Computed values

crystal; space group; method; result
Cr₃Hf₂Si; No. 166; r²SCAN; "average Bader volume per Hf atom 14.5 Å3; average Bader volume per Cr atom 14.1 Å3; average Bader volume per Si atom 17.9 Å3"
YbSr₂Na₃Sb₂As; No. 38; r²SCAN+rVV10; "average Bader volume per Na atom 10.1 Å3; average Bader volume per Sr atom 22.4 Å3; average Bader volume per Yb atom 21.6 Å3; average Bader volume per Sb atom 55.1 Å3; average Bader volume per As atom 51.5 Å3"
FeC₂O₆; No. 147; r²SCAN+U+rVV10; "average Bader volume per Fe atom 7.3 Å3; average Bader volume per C atom 2.8 Å3; average Bader volume per O atom 13.2 Å3"
CoSnTeO6; P-31c; r²SCAN+U; "average Bader volume per Co atom 10.0 Å3; average Bader volume per Sn atom 9.9 Å3; average Bader volume per Te atom 8.5 Å3; average Bader volume per O atom 12.8 Å3"
TlB₃O₅; No. 19; r²SCAN; "average Bader volume per Tl atom 30.3 Å3; average Bader volume per B atom 1.4 Å3; average Bader volume per O atom 15.2 Å3"
Sn₃Tl₂Se₆; No. 12; r²SCAN+rVV10; "average Bader volume per Tl atom 30.6 Å3; average Bader volume per Sn atom 18.8 Å3; average Bader volume per Se atom 31.9 Å3"
Sc₅SeS₅; No. 12; r²SCAN; "average Bader volume per Sc atom 10.6 Å3; average Bader volume per Se atom 27.0 Å3; average Bader volume per S atom 27.2 Å3"
PbRbPO₄; No. 11; r²SCAN; "average Bader volume per Rb atom 26.5 Å3; average Bader volume per Pb atom 24.9 Å3; average Bader volume per P atom 2.9 Å3; average Bader volume per O atom 17.2 Å3"
γ-MnO₂; No. 12; r²SCAN+U; "average Bader volume per Mn atom 6.6 Å3; average Bader volume per O atom 11.2 Å3"
NpAl4; Imma; r²SCAN; "average Bader volume per Np atom 23.2 Å3; average Bader volume per Al atom 17.9 Å3"
InPt₂U₂; No. 127; r²SCAN; "average Bader volume per U atom 20.6 Å3; average Bader volume per Pt atom 24.0 Å3; average Bader volume per In atom 23.9 Å3"
Zn₅Mg₆Sr₃; No. 59; r²SCAN; "average Bader volume per Sr atom 21.5 Å3; average Bader volume per Mg atom 11.4 Å3; average Bader volume per Zn atom 40.8 Å3"
SnCuMg₂; No. 11; r²SCAN; "average Bader volume per Mg atom 7.2 Å3; average Bader volume per Cu atom 27.1 Å3; average Bader volume per Sn atom 36.7 Å3"
Ca4Bi2Sb; I-42d; r²SCAN+rVV10; "average Bader volume per Ca atom 15.6 Å3; average Bader volume per Bi atom 51.8 Å3; average Bader volume per Sb atom 50.8 Å3"
Ca(HSeO₄)₂·H₂O; No. 14; r²SCAN+rVV10; "average Bader volume per Ca atom 11.6 Å3; average Bader volume per H atom 1.6 Å3; average Bader volume per Se atom 8.0 Å3; average Bader volume per O atom 15.4 Å3"
Ga₄In₃MgSr₂; No. 115; r²SCAN; "average Bader volume per Sr atom 21.0 Å3; average Bader volume per Mg atom 8.2 Å3; average Bader volume per In atom 28.2 Å3; average Bader volume per Ga atom 27.7 Å3"
AuC₃NH₅Cl; No. 11; r²SCAN+rVV10; "average Bader volume per N atom 15.2 Å3; average Bader volume per H atom 6.0 Å3; average Bader volume per Au atom 27.3 Å3; average Bader volume per C atom 9.3 Å3; average Bader volume per Cl atom 29.5 Å3"
Na2CeThTe4; P2/m; r²SCAN+rVV10; "average Bader volume per Na atom 10.0 Å3; average Bader volume per Ce atom 23.2 Å3; average Bader volume per Th atom 25.2 Å3; average Bader volume per Te atom 48.2 Å3"
C₁₆H₈Cl₂N₆NiO₄; No. 2; r²SCAN+rVV10; "average Bader volume per Ni atom 9.7 Å3; average Bader volume per C atom 8.3 Å3; average Bader volume per O atom 17.4 Å3; average Bader volume per N atom 11.2 Å3; average Bader volume per H atom 4.8 Å3; average Bader volume per Cl atom 27.1 Å3"
ZnAg₂SrF₆; No. 14; r²SCAN; "average Bader volume per Ag atom 19.3 Å3; average Bader volume per Sr atom 16.4 Å3; average Bader volume per Zn atom 8.5 Å3; average Bader volume per F atom 13.7 Å3"
Ag₆Pt₂Pd; No. 12; r²SCAN; "average Bader volume per Pd atom 17.3 Å3; average Bader volume per Pt atom 18.4 Å3; average Bader volume per Ag atom 15.9 Å3"
HgBr₂; No. 36; r²SCAN+rVV10; "average Bader volume per Hg atom 23.1 Å3; average Bader volume per Br atom 35.4 Å3"
Na3Cr3SnS8; R-3m; r²SCAN; "average Bader volume per Na atom 9.2 Å3; average Bader volume per Cr atom 9.8 Å3; average Bader volume per Sn atom 14.1 Å3; average Bader volume per S atom 27.5 Å3"
C₁₄H₁₀N₂OS; No. 7; r²SCAN+rVV10; "average Bader volume per C atom 10.2 Å3; average Bader volume per H atom 6.2 Å3; average Bader volume per O atom 17.2 Å3; average Bader volume per N atom 15.8 Å3; average Bader volume per S atom 24.9 Å3"